compound & space group & system & theory & result \\
\hline
Na3LaMo4O12 & Im-3 & (110) face & r2SCAN & surface energy 1.43 J/m² \\
Al2(AsO4)(PO4) & P3_221 & - & r2SCAN & density 2.98 g/cm³; energy above competing phases 2 meV/atom; cohesive energy 5.53 eV/atom \\
Sr3SiO5 & P4/ncc & - & HSE06 & theoretical least direct gap 5.68 eV \\
HfTiRu2 & Fm-3m & - & r2SCAN & energy of formation -0.82 eV per atom \\